DFT results

NbTe4(100) slab [P4/mcc], 19.5 Å film by LDA (remark: doubtful: it includes the strain energy of another functional's geometry) => surface energy per unit area 0.27 J/m²
Pt2Mo5Ti [P-4m2], tungsten incorporated on the titanium sublattice (W_Ti), 1 in 4 by r²SCAN => lattice parameter a 4.988 angstrom, length of lattice vector c 4.991 angstrom, average distance from the dopant site to its 14 nearest neighbors 2.901 angstrom, volumetric strain based on volume per atom -0.074 %
ordered Cu2ZnSn0.5Ge0.5Se0.5S1.5Te2 [Cm] by r²SCAN => mixing enthalpy with respect to Cm Cu4Zn2Sn2SeS3Te4 and Cm Cu4Zn2Ge2SeS3Te4 5.765 meV atom⁻¹
PdRh2Sb [I4/mmm], platinum incorporated on the rhodium sublattice (Pt_Rh), 1 in 16 by r²SCAN => energy of substitution 0.04 eV
melilite-type CuBa2Ge2O7(100) slab, 8.5 Å film by HSE06 => surface energy per unit area 1.53 J/m²
Hf3CSb [Cmcm] by r²SCAN => formation energy from the elements -0.81 eV/atom
ZnCu3Au4 [C2/m], palladium incorporated on the copper sublattice (Pd_Cu) (next to 8 Au and 4 Zn), 1 in 12 by r²SCAN => mean density of states in a window of roughly ±0.4 eV centred on EF 0.301 states/eV per atom
Co2Ag3Al3 [Cm], (010) surface, 7.2 Å film by r²SCAN => mean density of states in a window of roughly ±0.2 eV centred on EF 0.383 states/eV per atom, DOS spin polarization near EF -19.81 %, max. atomic spin moment ms 2.027 Bohr magnetons
Sn5HgSe6 [C2/m], neutral Sn vacancy (site 1 of 3), 36-atom cell, from the pure elements by r²SCAN => ΔEf 0.31 eV
Co8Si [I4/mmm], zinc incorporated on the cobalt sublattice (Zn_Co) (next to 11 Co and 1 Si), 1 in 24 by r²SCAN => lattice parameter a 7.488 angstrom, length of lattice vector c 3.515 angstrom, average distance from the dopant site to its 12 nearest neighbors 2.518 angstrom, volumetric strain based on volume per atom 0.730 %
CuIrCa4(001) slab [C2/c], 10.6 Å film by HISS (remark: doubtful: it includes the strain energy of another functional's geometry) => surface energy per unit area 0.72 J/m²
ordered Ga0.25Al0.75P0.5Sb0.5 [Cm], selenium incorporated on the phosphorus sublattice (Se_P) (next to 2 Al and 2 Ga), 1 in 12 by r²SCAN (remark: doubtful) => energy of substitution 0.36 eV